HSE06+D3 run on Cu₂ZrS₃ (P2₁/m), freestanding sheet, layer count 2 (remark: doubtful: the cells may differ in a second way, such as a distortion that only some of them made, so their differences needn't come from the stated change) finished: electron affinity = 4.33 eV
HSE06 hybrid DFT run on (010)-oriented Hg₃SeTe₂ surface (Imm2), 20.3 Å slab finished: electron affinity = 4.83 eV
r²SCAN+D3(BJ)-ATM run on (100)-oriented KAgSe surface (P4/nmm), 13.3 Å slab finished: electron affinity = 2.70 eV
HISS run on (001)-oriented potassium permanganate surface (Pnma), 3.7 Å slab finished: electron affinity = 4.92 eV
GGA-PBEsol run on (11-20)-oriented lead sesquioxide surface (R-3), 5.8 Å slab finished: electron affinity = 4.50 eV
optB86b-vdW run on SrZrO3 (C2/c), (010) surface, 10.0 Å film finished: electron affinity = 2.05 eV
r2SCAN meta-GGA run on SrCaNI (R-3m), (11-20) surface, 7.7 Å film finished: electron affinity = 1.86 eV
GGA-PBEsol run on Rb2CdSbH (P21/m), (010) surface, 4.7 Å film finished: electron affinity = 1.51 eV
DFT-LDA run on (010)-oriented Ga₄AlP₃Sb₂ surface (Cm), 8.1 Å slab finished: electron affinity = 4.22 eV
HSE06 hybrid DFT run on In₂PbF₄, freestanding sheet finished: electron affinity = 2.20 eV
GGA-PBEsol run on (110)-oriented NiTaO₄ surface (I4₁md), 11.6 Å slab finished: electron affinity = 6.85 eV
HISS run on (100)-oriented Pb₂SeTe surface (Pmn2₁), 9.1 Å slab finished: electron affinity = 3.66 eV
TASK run on (010)-oriented In₄GaP₄As surface (Imm2), 8.2 Å slab finished: electron affinity = 3.44 eV
DFT-LDA run on ZrSn₂Se₆ (P-31m), freestanding sheet, layer count 2 finished: electron affinity = 6.07 eV
HISS run on Rb2NaCrF6 (Fm-3m), (110) surface, 11.9 Å film finished: electron affinity = 1.60 eV
WC run on (001)-oriented Al₂MoO₆ surface (P4₂/mnm), 17.1 Å slab finished: electron affinity = 4.06 eV
r2SCAN meta-GGA run on (010)-oriented Cu₂CdSiSSe₃ surface (Cm), 11.9 Å slab finished: electron affinity = 4.23 eV
HSE06 hybrid DFT run on (11-20)-oriented CaPdSeO₆ surface (P312), 7.5 Å slab finished: electron affinity = 5.54 eV
DFT-LDA run on (100)-oriented Al₅P₂Sb₃ surface (I-4m2), 4.2 Å slab finished: electron affinity = 4.08 eV
GGA-PBEsol run on (10-10)-oriented Be₃ZnCd₂Se₃Te₃ surface (P31m), 12.2 Å slab finished: electron affinity = 3.74 eV
r2SCAN meta-GGA run on (11-20)-oriented GaAl₃As₃Sb surface (P3m1), 8.2 Å slab finished: electron affinity = 3.79 eV
vdW-DF-cx run on SrSeO3 (Pnma), (100) surface, 12.5 Å film finished: electron affinity = 1.50 eV
PBE0@PBE run on (010)-oriented HZO surface (Pc), 5.0 Å slab finished: electron affinity = 2.84 eV
HSE06 hybrid DFT run on La2ZnPtO6 (P21/c), (010) surface, 11.4 Å film finished: electron affinity = 4.28 eV